Calculated properties

[r2SCAN+rVV10] chlorine-passivated Si(100)-2×1 surface with a single Cl on every dimer atom, surface Si atom (bonded to 3 Si, and to Si of the adsorbate; 1.9 Å below the adsorbate-free surface's top heavy atom) beside reacted SiH2 (turned into ClH2Si (with Cl from the slab, on Si)), adsorbed at a surface density of 0.85 × 10¹⁴ per cm² (remark: other products may be lower): smallest bond length d(Si–Si) = 2.37 Å, largest bonded Si–Si distance = 2.43 Å, length of the Si–Si bond to the adsorbate = 2.37 Å